Computed values

* Co3Fe6Ge3O16 in #8: r2SCAN+U (remark: the magnetic order is undecided) maximum local moment m_max 3.87 μB, saturation magnetic polarisation Js 0.82 T, energy of the lowest non-ferromagnetic order relative to the ferromagnetic state -33 meV per magnetic atom
* KLi6AsSe2 in #166, compare: mixture: LDA against the same mixture formation energy with respect to competing phases (LDA) 25 meV/atom
* BiVO3 in #14: r2SCAN+U ρ_calc 8.51 g/cm^3, E_hull (compound itself excluded from the hull) 57 meV/atom
* TiTaH in #129: r²SCAN E_f -0.22 eV per atom
* Ag2MnGaTe4 in #17: r²SCAN E_f -0.30 eV per atom
* KSbO2 in C2/c: GGA-PBE net spin moment 0.00 μB per atom
* Sr3IrN in #62: r²SCAN net spin moment 0.00 μB per atom
* LiCu4FeO8 in #160: r²SCAN (remark: the magnetic order is undecided) net spin moment 0.21 μB per atom
* Hf2ZrN4 in #63: HSE calculated direct band gap 0.97 eV
* Sr2SbI in #160: r2SCAN+rVV10 average volume per atom 40.2 Å^3/atom
* CsWF4 in #123: r2SCAN+U calculated direct band gap 3.24 eV
* Ca2Rh2As in #43: r²SCAN E_f -0.82 eV per atom
* PtPoO4 in #65: r2SCAN+rVV10 average volume per atom 13.0 Å^3/atom
* Na2Ni3O6 in #12: r²SCAN ρ_calc 4.62 g/cm^3, E_hull (compound itself excluded from the hull) -6 meV/atom, E_coh 4.33 eV per atom
* Cs2PbSn in #35: r²SCAN average volume per atom 53.0 Å^3/atom
* ZnBeS2 in #122: GGA-PBE modulus of rigidity 47 GPa, E-modulus 118 GPa
* Rb2AgRhCl6 in #225: HSEsol average volume per atom 24.6 Å^3/atom
* cobalt monoboride in #62: r²SCAN net spin moment 0.00 μB per atom
* Mn2SiSe4 in Pnma: r2SCAN+rVV10 ρ_calc 4.78 g/cm^3, E_hull (compound itself excluded from the hull) -1 meV/atom, E_coh 3.97 eV per atom; vs expt.: density = 4.66 g/cm³ (orthorhombic, X-ray density)
* ScMn6AlGe5 in P-6m2: r²SCAN E_f -0.29 eV per atom
* Cs3LuF6 in P21/c: r²SCAN net spin moment 0.00 μB per atom
* AgV2O2F5 in I4/mmm: r2SCAN+rVV10 maximum local moment m_max 0.72 μB, saturation magnetic polarisation Js 0.00 T, energy of the lowest non-ferromagnetic order relative to the ferromagnetic state -19 meV per magnetic atom
* CsCdSbTe3 in #63: HSE calculated E_gap 0.70 eV
* LaY2B6 in #191: r²SCAN net spin moment 0.00 μB per atom
* GeAsH in P213: HSE calculated direct band gap 2.89 eV
* BeGeF4 in #11: r²SCAN ρ_calc 3.24 g/cm^3, E_hull (compound itself excluded from the hull) 38 meV/atom, E_coh 4.67 eV per atom
* Li2TiVO4 in #2: r²SCAN calculated E_gap 0.60 eV
* SiHF3 in Cmc21: HSE calculated E_gap 10.13 eV
* Ag3AlO4 in #218: r²SCAN ρ_calc 6.70 g/cm^3, E_hull (compound itself excluded from the hull) 128 meV/atom, E_coh 3.99 eV per atom, DOS(EF) 0.46 per eV per atom
* Rb2CuNiF6 in #127: r2SCAN+U average volume per atom 13.7 Å^3/atom
* SrYMn2O6 in #11: r²SCAN net spin moment 0.70 μB per atom
* Pa2Ru2Sn in #127, compare: mixture: GGA-PBE equilibrium volume V0 (GGA-PBE) 20.87 Å^3/atom, GGA-PBE formation energy E_form -0.582 eV per atom